Simulation summary

[DFT (r2SCAN)] added argon atom in amorphous Ti35Si22N43, in one cell, at the most stable site, with nearby atoms N 2.68, N 2.69, Ti 2.69, N 2.74, Ti 2.97, N 3.01, Ti 3.01, Ti 3.03, N 3.04, N 3.05, Ti 3.05, Ti 3.44 Å away, without zero-point energy (remark: not checked against measurements; a most stable site has a host atom moved to another place, and a lower one may have been missed; a learned potential made the glass): solution energy at the most stable site (per atom, from Ar gas) = 2.93 eV
[r2SCAN-D4/SMD//B3LYP-D4] rupture of the Si-O bond in the BSG cluster model Si(OH)3-OB(OH)2 by 2HF (aq), associative route in 1 M pre-associated etchant with 3 extra explicit solvent waters, an alternative to the lowest-lying route located (remark: this method missed its lab check): Gibbs energy barrier at 25 °C (largest rise from the reactants or any minimum reached first) = 48.2 kJ/mol